compound  system  functional  remark  water coverage [H2O per nm²]
polar orthorhombic Hf₀.₅Zr₀.₅O₂ (Pca2_1) (110) surface  polar axis c, with water at a chemical potential of -1.0 eV from a free molecule's energy at 0 K, lowest termination found  r2SCAN+rVV10  not checked against measurements  8.1